DFT results

compound  space group  case  method  remark  nearest-neighbour Pt–Si distance, charge state +3 [Å]
FeSi-type RuSi  #198  point defect Pt_i  DFT-HSE06  this charge state isn't settled  2.18